Simulation summary

1. Ca3Ga2Ge4 (space group C2/m), (010) surface, 8.2 Å film: optPBE-vdW (remark: doubtful: it includes the strain energy of another functional's geometry) specific surface energy 0.9 J m⁻²
2. YRh$_{2}$B$_{2}$C (space group I4/mmm), (100) surface, 5.6 Å thin film: r²SCAN specific surface energy 2.1 J m⁻²
3. HfPdNiAl (space group P$\bar{6}$m2), (11$\bar{2}$0) surface, 10.4 Å thin film: r²SCAN specific surface energy 2.1 J m⁻²
4. Zr3As2 (space group Pnma), (001) surface, 10.1 Å film: PBEsol specific surface energy 2.0 J m⁻²